DFT results

GGA-PBEsol gives a (101) thin film of VCu2 (thickness ≈ 10 Å, indexed as {331} in the underlying cubic cell, Ni substituted for the outermost Cu) a density of states within about 0.2 eV of the Fermi level of 1.135 states/eV per atom.

HSE06+D3 predicts that a sheet of CaHI [P4/nmm] (2 layers) has a computed band gap of 4.70 eV.

r²SCAN+SOC predicts that a Sb atom occupying a Si lattice site (4-fold site) in IrNiSi4 [R-3m] (on 1 of 16 sublattice sites) has a substitution energy of 1.88 eV.

r²SCAN predicts that ordered In0.75Ga0.25As0.5Sb0.5 [Amm2] has a shear modulus (Hill average) of 26.72 GPa, a Young's modulus (Hill average) of 68.27 GPa, a Poisson's ratio (Hill average) of 0.278, a Vickers hardness (empirical estimate) of 4.034 GPa, a longitudinal speed of sound in a polycrystal of 3.961 km/s and a transverse speed of sound in a polycrystal of 2.197 km/s.

r²SCAN gives a neutral Al monovacancy (next to 4 Ag and 8 Al) in Ag3Al5 [P2/m] (32-site supercell, μ_Ag at the Ag-rich limit) a formation energy of 0.66 eV.

GGA-PBEsol gives a Lu atom occupying a Ba lattice site (site 2 of 2) in Ba4NiSbO8 [P2/m] (on 1 of 8 sublattice sites) (remark: doubtful: it relaxed to a cell whose proportions differ from the given one's by over 8%) a substitution energy of -0.91 eV.

LDA gives the (100) surface of Y4SiAs2Se [I-4m2] (slab thickness = 8.6 Å) a work function of 4.07 eV.

GGA-PBEsol predicts that a neutral Mg monovacancy in Ca4Mg [Cc] (30 atoms/cell) has a density of states within about 0.4 eV of the Fermi level of 1.239 states/eV per atom.

GGA-PBEsol gives Hf2Mn3Ga [P63/mmc] a density of states within about 0.4 eV of the Fermi level of 1.008 states/eV per atom.

r²SCAN+SOC gives ScAgZn2 [Fm-3m] a density of states within about 0.4 eV of the Fermi level of 0.355 states/eV per atom.

GGA-PBEsol predicts that the (10-11) surface of Pt2NiIn4 [R-3m] (7.2 Å film) has a density of states within about 0.2 eV of the Fermi level of 0.556 states/eV per atom.

SOGGA gives a Hf atom occupying a Zr lattice site in Zr4FeCo [I422] (on 1 of 16 sublattice sites) (remark: doubtful: it includes the strain energy of another functional's geometry) a substitution energy of -0.07 eV.

r²SCAN predicts that the (110) surface of Ti4NbRu5 [P4/mmm] (slab thickness = 6.5 Å) has a work function of 4.59 eV.

WC predicts that a neutral W monovacancy (site 2 of 2) in TiNbW2N4 [Amm2] (24 atoms/cell) has a density of states within about 0.4 eV of the Fermi level of 0.240 states/eV per atom.

HSE predicts that a Li atom occupying a Ga lattice site in Mo2GaC MAX phase [P63/mmc] (on 1 of 8 sublattice sites) has a density of states within about 0.4 eV of the Fermi level of 0.396 states/eV per atom.

r²SCAN predicts that the (100) surface of CeRuSi3 [I4mm] (slab thickness = 8.3 Å) has a density of states within about 0.2 eV of the Fermi level of 1.026 states/eV per atom.

SCAN predicts that a neutral Mg-on-Cd antisite defect (site 5 of 6) in MgCd6Se6Te [R3m] (vs. pure elements, 42 atoms/cell) (remark: doubtful: it includes the strain energy of another functional's geometry) has a formation energy of -1.45 eV.

PET-MAD-S 1.6 (machine-learned potential) gives a neutral Zn vacancy (site 1 of 5) in RhZn15 [P312] (48-atom cell, Rh-rich) a formation energy of 0.07 eV.

v2-sregTM gives a Cr atom occupying a Mn lattice site in MnFe3 [P4/mmm] (25% Cr-doped) (remark: doubtful) a density of states within about 0.4 eV of the Fermi level of 0.781 states/eV per atom, a spin polarisation near the Fermi level of 25.46 %, a net spin moment of the cell of 27.93 μB and a largest spin moment on one atom of 2.393 μB.

r²SCAN gives NiCu2Al3 [P4/mmm] a volume of 12.5 Å³/atom.

r²SCAN gives an In atom occupying a Sn lattice site in LaIr2SnSb [Cmme] (on 1 of 6 sublattice sites) a density of states within about 0.4 eV of the Fermi level of 0.576 states/eV per atom.

r²SCAN predicts that a Mg atom occupying a Ti lattice site in TiW7 [Im-3m] (on 1 of 4 sublattice sites) has a density of states within about 0.4 eV of the Fermi level of 0.550 states/eV per atom.

r²SCAN+rVV10 gives an In atom occupying a Pb lattice site in PbBrI [Pnma] (on 1 of 8 sublattice sites) a net spin moment of the cell of 1 μB and a largest spin moment on one atom of 0.327 μB.

GGA-PBEsol predicts that the (10-10) surface of Hf2ZnC [P63/mmc] (slab thickness = 5.6 Å) has a surface energy of 2.10 J/m2.

r²SCAN+rVV10 predicts that a neutral Nb monovacancy in Sr2FeNbO6 [P21/c] (vs. pure elements, 40 atoms/cell) (remark: not the ground state) has a formation energy of 11.52 eV.

HSE gives Cd substituting for Zn in ZnTe [F-43m] (3.7% Cd) a lattice constant a of 6.162 Å, a mean distance from the doped site to its 4 nearest neighbours of 2.794 Å and a change in volume per atom of 0.819 %.

r²SCAN+SOC predicts that KZrSe2F [P21/m] (remark: doubtful: it includes the strain energy of another functional's geometry) has a formation energy of -2.25 eV/atom.

HSE gives a neutral Ti monovacancy (site 1 of 2) in Ti2GaGe3 [Amm2] (54 atoms/cell) a density of states within about 0.4 eV of the Fermi level of 0.304 states/eV per atom.

Experimentally, PbTe (Fm-3m) has a Poisson's ratio of 0.28 (300 K, ultrasonic pulse-echo) and a Debye temperature of 130 K (calorimetric, average over 20-260 K). Experimentally, PbTe (NaCl type, Fm-3m) has a longitudinal speed of sound of 2900 m/s and a transverse speed of sound of 1600 m/s. r²SCAN gives PbTe [P63/mmc] an elastic constant C44 of 35.55 GPa, a Poisson's ratio (Hill average) of 0.277, a longitudinal speed of sound in a polycrystal of 2.989 km/s, a transverse speed of sound in a polycrystal of 1.661 km/s and an elastic Debye temperature of 167.7 K.

LDA gives a (010) thin film of CrIrNi (≈8-Å-thick layer with the outermost Cr substituted by V, indices in the ordered crystal's lattice basis) a work function of 5.16 eV.

MACE-MPA-0 (machine-learned potential) gives HfNbN2 [Pbcm] (remark: without LO-TO splitting) a highest zone-center phonon of 624 cm-1.

rMS-RPBEl gives TiGa3O6 [R3] (remark: doubtful: it includes the strain energy of another functional's geometry) an energy of mixing from Ga2O3 and Ti2O3 in the R-3c structure of 58.40 meV/atom.